According to RPBE, the (100) AlFeF5 surface in Immm, #71 (film thickness 5.4 Å) (remark: doubtful: so small a gap may close between the k-points) has a calculated bandgap of 0.0 eV.